Computed values

Within MACE-MPA-0 (machine-learned potential), SrVSb2 [I4/mmm] (-0.5% biaxial strain in the (110) plane) is found to have a strain energy E_s of 0.386 meV per atom and an average in-plane normal stress (+ tensile, − compressive) of -0.453 GPa.

Within DFT-PBEsol, Cu2AuIn [F-43m] (remark: without LO-TO splitting) is found to have an ω_max(Γ) of 167 1/cm.

Within DFT-PBEsol, Mg₆BSi₂ [P-62m] is found to have a N(E_F) of 0.211 states/eV per atom.

Within HSE06@PBE, ordered Sn₀.₅Ge₀.₂₅Si₀.₂₅O₂ [C2] (+1.5% biaxial strain in the (100) plane, other dimensions held) is found to have a calculated direct gap E_g,dir of 4.465 eV.

HfSnS2Se2 [P3m1] (at 2 GPa) was studied in PBE+D3(BJ), where its volume equals 22.5 Å3/atom.

Within rev-vdW-DF2, SbBP₂ [P-3m1] is found to have a ΔH_f of 0.04 eV/atom.

Within DFT-PBE, ZnCuH₃ [Pm-3m] (at 12 GPa) is found to have a cell parameter a of 3.376 Å, a theoretical density of 5.694 g cm⁻³, an average nearest-neighbor distance of 1.828 Å, a shortest Zn–neighbor distance in the first coordination shell of 1.688 Å, a first-shell Zn bond distance (max.) of 1.688 Å and a (V − V_0)/V_0 of -12.15 %.

Within PBE+U, ordered Ba₀.₇₅Ca₀.₂₅CrO₃ [P1] is found to have a ΔH_f of -2.53 eV/atom.

Within HSE06@PBE, In₆P₅As [R3] is found to have a calculated direct gap E_g,dir of 0.922 eV.

Nb₂Cd₂O₇ [Fd-3m] was studied in WC, where its calculated direct gap E_g,dir equals 2.334 eV.

Within DFT-PBE, WTa₂Ge₆ [C222] is found to have a theoretical density of 11.24 g cm⁻³, an average nearest-neighbor distance of 2.661 Å, a cell parameter a of 4.958 Å, a unit cell dimension b of 8.656 Å, a c of 6.757 Å and an average distance from the Ta site to its 10 nearest neighbors of 2.799 Å.

Within DFT-PBE, B₃Al₂Sb₅ [I-4m2] (-0.5% biaxial strain in the (001) plane) is found to have a volume of 22.7 Å3/atom.